| crystal | space group | method | result |
|---|---|---|---|
| Tl4Te2Se5 | Cm, #8 | r2SCAN+rVV10 | nearest neighbours (Te–Se) 2.50 Å; nearest neighbours (Tl–Se) 3.00 Å |
| Ba2PtSe | R-3m, #166 | r2SCAN+rVV10 | nearest neighbours (Ba–Pt) 3.21 Å; nearest neighbours (Ba–Se) 3.27 Å |